Simulation summary

We ran PET-OMat-S+D3(BJ) (machine-learned potential) on InGa₅As₃Bi₃ (No. 156) and found that its energy of formation is -0.02 eV per atom.

When ordered In₀.₄Ga₀.₂Al₀.₄As (No. 160) is calculated with HSE06 hybrid DFT, the theoretical band gap is 1.00 eV.